DFT results

| crystal | space group | functional | reflectance dip wavelength [nm] | reflectance R(λ_dip) [%] |
|---|---|---|---|---|
| Hf5Sc | P-62m | r2SCAN | 660 | 49 |
| Zn3Au2 | Fdd2 | r2SCAN | 610 | 72 |
| RuLaSbO | P4/nmm | r2SCAN | 520 | 31 |
| Mn (manganese metal) | I4/mmm | r2SCAN | 400 | 29 |